crystal  space group  case  theory  remark  magnetic moment [μB per atom]  experiment
RuRhNiAl  F-43m  -  DFT (PBEsol)  doubtful  0.12  -
Cs2Cu2Cl3Br3  Cm  +0.8% uniaxial strain along [010]  DFT (PBEsol)  doubtful  0.19  -
CuSnF6  R-3  -  DFT (LDA)  -  0.12  -
BiFeS3  R3m  -  DFT (PBEsol)  -  0.54  -
V4Mn2Ni3O18  P-1  -  DFT (r2SCAN)  -  0.37  -
NaLa2FeO6  R-3  -  DFT (PBEsol)  -  0.30  -
Fe2Co4PbSi  R-3m  -  RPBE  -  1.21  -
W2NiAl5  P4/mmm  -  DFT (LDA)  -  0.00  -
La2NiSnO6  P21/c  +1.5% biaxial strain in the (001) plane  DFT (r2SCAN)  -  0.20  -
honeycomb Na2IrO3  -  -  DFT (r2SCAN)  -  0.17  -
MnMgSSe  -  2D sheet, on the lattice of MnFeSSe  DFT (LDA)  -  1.15  -
KCrGeO4  P213  -  DFT (r2SCAN)  -  0.43  -
Cs2MnNiF6  R3m  -  PBE+U  -  0.20  CsMn0.5Ni0.5F3 (alloy, 6H, P63/mmc): saturation moment per atom 0.088 μB (0 K)
FeCoPdCu  Pmmm  +3% biaxial strain in the (001) plane  LAK  -  1.35  -
Mn2SeO5  C2/m  -  DFT (r2SCAN)  -  0.00  -
TiSiCSn  R3m  -  DFT (PBE)  -  0.07  -
VFe2Co  P4/mmm  -  DFT (r2SCAN)  doubtful  1.32  -
BaNi2P2O8  R-3  +1.5% biaxial strain in the (10-10) plane, other dimensions held  vdW-DF-cx  -  0.00  -
MnGa4  Im-3m  +3.6% biaxial strain in the (001) plane  DFT (r2SCAN)  -  0.00  -
VMn2Tl  Fm-3m  -  DFT (PBE)  doubtful  1.03  -
FeSi  P63/mmc  started as wurtzite  DFT (LDA)  -  0.00  FeSi (phase not stated): saturation moment per atom 0.1 μB (5 K, disordered alloy, per Fe atom, magnetisation measurements)
Li2CoMn3O8  R3m  -  PBE+U  -  0.43  -
TiVO4  I-4m2  -  DFT (PBEsol)  -  0.16  -
VMnAl2B2  Amm2  +2% biaxial strain in the (001) plane  DFT (PBE)  -  0.16  -